First-principles data

Stillinger-Weber (force field) gives Hg2ZnCdS4 in Pm (2/2 superlattice) a polycrystalline shear modulus in the Voigt-Reuss-Hill approximation of 27.57 GPa, an aggregate Young's modulus Y (VRH) of 73.07 GPa, a polycrystalline Poisson's ratio ν (Hill average) of 0.325, a polycrystalline longitudinal elastic wave velocity vl of 4.138 km/s, a transverse acoustic velocity vT in polycrystalline form of 2.107 km/s and an elastic-constant Debye temperature TD of 244.9 K. DFT-HSE06 gives SrLiP in P-6m2 a polycrystalline shear modulus in the Voigt-Reuss-Hill approximation of 32.23 GPa, an aggregate Young's modulus Y (VRH) of 78.26 GPa, an elastic constant C11 of 106.2 GPa, an elastic constant C12 of 26.90 GPa, an elastic constant C13 of 10.18 GPa and an elastic constant C33 of 104.6 GPa. PET-OMat-S (machine-learned potential) gives IrFe2Co2Ni in P2 (1 + 1 superlattice) a polycrystalline shear modulus in the Voigt-Reuss-Hill approximation of 73.94 GPa, an aggregate Young's modulus Y (VRH) of 186.9 GPa, a polycrystalline Poisson's ratio ν (Hill average) of 0.264, a polycrystalline longitudinal elastic wave velocity vl of 4.525 km/s, a transverse acoustic velocity vT in polycrystalline form of 2.562 km/s and an elastic-constant Debye temperature TD of 372.5 K.